Computed values

N2 Sr2 Zn1 [I4/mmm], substitutional C on the N site / the study of a defect (r2SCAN+rVV10, against HSE06's band edges) / defect's formation energy in mid-gap, under the growth that favours it 2.66 eV / peak energy of the acceptor's emission 0.72 eV / defect's classical barrier to capture 0.37 eV
Cl2 S1 W2 [Cmcm], interstitial H / the study of a defect (r2SCAN+rVV10, against HSE06's band edges) / defect's formation energy in mid-gap, under the growth that favours it 1.67 eV / formation energy of interstitial H⁺ at the valence-band top 1.63 eV
Ca3 F3 N1 [Pm-3m], substitutional O on the N site / the study of a defect (r2SCAN+rVV10, against HSE06's band edges) / defect's formation energy in mid-gap, under the growth that favours it 0.38 eV
Pr1 Rb1 Se2 [R-3m], interstitial H / the study of a defect (r2SCAN+rVV10, against HSE06's band edges) / defect's formation energy in mid-gap, under the growth that favours it 1.67 eV
Cl3 In1 [R-3c], interstitial H / the study of a defect (r2SCAN+rVV10, against HSE06's band edges, with one trapped carrier's self-interaction removed) / defect's formation energy in mid-gap, under the growth that favours it 0.32 eV
Rb3Sb2Cl9 [P-3m1], S on Cl's site / the study of a defect (r2SCAN+rVV10, against HSE06's band edges) / defect's formation energy in mid-gap, under the growth that favours it 0.07 eV
Mg1 O3 Po1 [Pnma], substitutional Li on the Mg site / the study of a defect (r2SCAN, against HSE06's band edges) / defect's formation energy in mid-gap, under the growth that favours it -0.23 eV
Au2 Cs1 Cu1 S2 [P-31m], interstitial H / the study of a defect (r2SCAN+rVV10, against HSE06's band edges) / defect's formation energy in mid-gap, under the growth that favours it 1.98 eV / formation energy of interstitial H⁺ at the valence-band top 1.07 eV
Cd1 Cs1 Te3 Y1 [Cmcm], interstitial H / the study of a defect (r2SCAN+rVV10, against HSE06's band edges) / defect's formation energy in mid-gap, under the growth that favours it 1.89 eV / formation energy of interstitial H⁺ at the valence-band top 0.99 eV
Ge1 I2 [R-3m], interstitial H / the study of a defect (r2SCAN+rVV10, against HSE06's band edges) / defect's formation energy in mid-gap, under the growth that favours it 1.73 eV
I6 Sn1 Th1 [P-31c], substitutional In on the Sn site / the study of a defect (r2SCAN+rVV10, against HSE06's band edges) / defect's formation energy in mid-gap, under the growth that favours it 0.18 eV / peak energy of the emission 1.45 eV / defect's classical barrier to capture 0.92 eV
CsPdBr3 [P21/c], Se on Br's site / the study of a defect (r2SCAN+rVV10, against HSE06's band edges) / defect's formation energy in mid-gap, under the growth that favours it 0.89 eV / defect's classical barrier to capture 1.37 eV
O8 Pb1 Th1 V2 [I-4], substitutional N on the O site / the study of a defect (r2SCAN, against HSE06's band edges) / defect's formation energy in mid-gap, under the growth that favours it 2.89 eV / peak energy of the acceptor's emission 1.39 eV / defect's classical barrier to capture 0.55 eV
Ba2 O6 Rh1 Ta1 [Fm-3m], substitutional K on the Ba site / the study of a defect (r2SCAN, against HSE06's band edges, with one trapped carrier's self-interaction removed) / defect's formation energy in mid-gap, under the growth that favours it -0.09 eV / peak energy of the acceptor's emission 2.10 eV / defect's classical barrier to capture 1.97 eV
Cs3As2Cl9 [R3m], S on Cl's site / the study of a defect (r2SCAN+rVV10, against HSE06's band edges) / defect's formation energy in mid-gap, under the growth that favours it 0.16 eV
Cu1 Sc1 Se2 [P3m1], interstitial H / the study of a defect (r2SCAN, against HSE06's band edges) / defect's formation energy in mid-gap, under the growth that favours it 1.92 eV
Br3 Ca1 K1 [Cmcm], interstitial H / the study of a defect (r2SCAN, against HSE06's band edges) / defect's formation energy in mid-gap, under the growth that favours it 2.43 eV
Si1 Te6 Zn4 [P21], interstitial H / the study of a defect (r2SCAN+rVV10, against HSE06's band edges) / defect's formation energy in mid-gap, under the growth that favours it 1.38 eV / formation energy of interstitial H⁺ at the valence-band top 0.93 eV
B1 P1 S2 Se2 [C2], substitutional Be on the B site / the study of a defect (r2SCAN+rVV10, against HSE06's band edges, with one trapped carrier's self-interaction removed) / defect's formation energy in mid-gap, under the growth that favours it 0.34 eV
ordered Mg0.5Cd0.5Te [R3m], interstitial H / the study of a defect (r2SCAN, against HSE06's band edges) / defect's formation energy in mid-gap, under the growth that favours it 2.03 eV
K1 Te2 Y1 [R-3m], substitutional Sb on the Te site / the study of a defect (r2SCAN+rVV10, against HSE06's band edges, with one trapped carrier's self-interaction removed) / defect's formation energy in mid-gap, under the growth that favours it 0.70 eV
Mg1 S3 Zn2 [Cmc21], interstitial H / the study of a defect (r2SCAN+rVV10, against HSE06's band edges) / defect's formation energy in mid-gap, under the growth that favours it 2.13 eV
Ge1 La1 O6 Sb1 [P312], interstitial H / the study of a defect (r2SCAN, against HSE06's band edges, with one trapped carrier's self-interaction removed) / defect's formation energy in mid-gap, under the growth that favours it 0.30 eV
K2Mg2Te3 [I-4m2], Sb on Te's site / the study of a defect (r2SCAN+rVV10, against HSE06's band edges, with one trapped carrier's self-interaction removed) / defect's formation energy in mid-gap, under the growth that favours it 0.60 eV